r²SCAN gives CaZn₂F₆ (Pnma, No. 62) an incompressibility of 96 GPa.
r²SCAN predicts that Sr₂BeSi₂O₇ (P4̄2₁m, No. 113) has an incompressibility of 113 GPa.
r2SCAN+U predicts that In₇GaV₈O₂₈ (C2, No. 5) has an incompressibility of 138 GPa.
r²SCAN predicts that NaCu9Si3 (C2/m) has an incompressibility of 129 GPa.